crystal & space group & case & functional & remark & result \\
\hline
gaseous MoF3Cl3⁻ & - & doublet, anion of: trichlorotrifluoromolybdenum & ωB97X-D3(BJ) & - & Mo partial atomic charge (Hirshfeld) 0.76 e; algebraically smallest Hirshfeld charge of an individual fluorine atom -0.30 e; max. Hirshfeld charge on one F atom -0.24 e; net charge on each Cl atom from Hirshfeld population analysis -0.32 e; Hirshfeld spin population on the Mo atom 0.79; minimum stockholder (Hirshfeld) spin population at an individual F atom -0.01 \\
diamond cubic silicon & Fd$\bar{3}$m, cubic & C–C complex (C$_{\mathrm{Si}}$–C$_{\mathrm{i}}$), charge 0, D2d symmetry, local vibrational mode: the highest of 3, mainly a stretch of C-C & RPBE at r2SCAN's lattice & the ground state's spin is unsure & harmonic wavenumber for a supercell of 64 lattice sites with single-k-point sampling 1143 cm⁻¹ \\
thermal atomic layer deposition of ruthenium on Ru(0001) with (ethylbenzene)(1,3-butadiene)ruthenium (EBBDRu) as the precursor and N$_2$O as the co-reactant & - & doses: 10 Pa for 2 s then 100 Pa for 10 s, with 5 s purges, PhEt: ethylbenzene & a mean-field microkinetic model on rev-vdW-DF2 (worse than guessing on published processes) & this model missed its lab check; the precursor already loosens a ligand as it lands; the model has no sink for the precursor's carbon, so any that stays limits growth; self-limited growth & net areal density of Ru atoms added per cycle at 400 °C 2.8 atoms/nm² \\
methylated amorphous SiO2 (a model of SiOCH), with 2.8 Si-CH3 and 1.4 OH per nm² & - & RuO4 adsorbed on a full inhibitor layer of butyltrihydroxysilane (bound by Si(nBu)(OH)3 → SiC4H11O3* + H*; 2.8 per nm²), 1.45 nm² cell, gas at 10 Pa & transition-state theory on optB88-vdW//r2SCAN+rVV10 & not checked against measurements; one patch of a glass that a learned potential made; the slab may have a lower form; with estimated vibrations & log10 of the fractional coverage of physisorbed or chemisorbed intact molecules in equilibrium with the gas at 250 °C, not counting reactions -6.5 \\
clean tungsten (110) surface & - & reaction Mo(MeCp)(CO)2(NO) → O* + C8H7MoNO2* (Mo(MeCp)(CO)2(NO) = dicarbonyl(methylcyclopentadienyl)(nitrosyl)molybdenum), supercell area 1.13 nm², p$_{gas}$ = 10 Pa & transition-state theory on optB88-vdW//r2SCAN+rVV10 & r2SCAN+rVV10 missed its lab check on sticking probabilities; an upper limit; no saddle was found; the adsorbed molecule has a nearly broken bond & log10 of the net rate per site in s⁻¹ at 150 °C, ignoring competing reactions 4.2; log10 of the net rate per site in s⁻¹ at 250 °C, ignoring competing reactions 4.2; log10 of the net rate per site in s⁻¹ at 350 °C, ignoring competing reactions 4.1; log10 of the net rate per site in s⁻¹ at 450 °C, ignoring competing reactions 4.1 \\
β-silicon nitride & - & C–O complex (C$_{\mathrm{Si}}$–O$_{\mathrm{i}}$), C1 geometry, q = -2 & PBEsol at r2SCAN's lattice & further local modes may be missing & O–C bond length at the defect 1.230 Å \\
gas-phase dissociation AlMe2(NH2)⁻ → AlMe(NH2) + CH3⁻ & - & - & ωB97M-V//ωB97X-D3(BJ) & not checked against measurements; more diffuse functions might bind the anion more; the ion is at best metastable & E$_{diss}$ at 0 K 3.24 eV \\
HfF$_4$(100) with a single HfF$_4$ unit added & - & reaction HfH* + 3 F* → HfHF3(g) at the added Hf atom (originally bonded to 6 F), surface unit cell of 1.52 nm² & r2SCAN+rVV10 & not checked against measurements & energy to desorb the etch product 2.27 eV \\
isolated S_ad on θ-TaN(0001) (clean, Ta termination) & - & - & transition-state theory on rev-vdW-DF2 & the same calculation in r2SCAN+rVV10 missed its lab check on barriers & Γ$_{hop}$ per path in the easiest direction at 25 °C 2.2 s⁻¹; Γ$_{hop}$ per path in the easiest direction at 100 °C 670 s⁻¹; Γ$_{hop}$ per path in the easiest direction at 250 °C 450000 s⁻¹; Γ$_{hop}$ per path in the easiest direction at 400 °C 1.7e+07 s⁻¹ \\
polar α-In$_2$Se$_3$-type monolayer Ga$_2$Se$_3$ covered with a monolayer of SnSe$_2$ & - & 1×1 SnSe$_2$ on the octahedral side of a 1×1 polar layer, the latter strained to match with its dipole pointing away from the interface & HSE06 on r2SCAN+rVV10 geometries & not checked against measurements & calculated energy gap 1.48 eV \\
gaseous Al(OSiH3) & - & name: (siloxo)aluminium & ωB97M-V without VV10//ωB97X-D3(BJ) & - & electric dipole moment 0.66 D \\
single Hf-for-Nb substitution 1.2 Å under the terminating Si plane of NbSi$_2$(10$\bar{1}$2) & - & - & RPBE on rescaled rev-vdW-DF2 geometries & the same calculation in rev-vdW-DF2 missed its lab check on pure metals & formation energy of substitutional Hf on the Nb site (referenced to the elemental solids) 0.00 eV; solute segregation energy (zero at the corresponding site 4.1 Å deep, negative where this site is more stable) -0.33 eV \\